Computed values

Q: What does hybrid DFT (HSE06) give for a complex of an O-site vacancy and Al replacing Zr in HZO (space group Pc) (polar orthorhombic phase, Hf and Zr in alternate (001) planes, charge +2, spin 1/2, on the O site with 2 Hf and 2 Zr at a mean 2.19 Å, about C1 symmetry, nucleus: Zr with 7 O at 2.04 to 2.29 Å, 3.69 Å from the atom with the most spin) (remark: the isotropic part lacks core polarization)?
A: The Zr-91 spin-dipolar hyperfine constant A_dip (A∥ = A_iso + 2A_dip) is -0.22 MHz.

Task: estimate the r2SCAN on HSE06 geometries result for Cl replacing O in monoclinic zirconium oxide (charge +2, spin 1/2, on the O site with 3 Zr at a mean 2.09 Å, about C1 symmetry, nucleus: Zr with 7 O at 2.06 to 2.30 Å and 1 Cl at 2.95 Å, 2.19 Å from the atom with the most spin) (remark: this charge is never the stable one; the isotropic part lacks core polarization; in a test radical the isotropic part was over 25% off the all-electron value).
Answer: Zr-91 spin-dipolar hyperfine constant A_dip (A∥ = A_iso + 2A_dip) 0.33 MHz